DFT results

## Sc2Ti3Ir (R-3m)
SevenNet-0 (machine-learned potential) results
remark: doubtful: it relaxed to a cell whose proportions differ from the given one's by over 8%
lowest optical phonon frequency at Γ (imaginary shown as negative): 43.22 1/cm

## NiCu$_{3}$Ag$_{2}$ (P-3m1), +2% uniaxial deformation along [0001]
PET-OMAD-S (machine-learned potential) results
lowest optical phonon frequency at Γ (imaginary shown as negative): 45.83 1/cm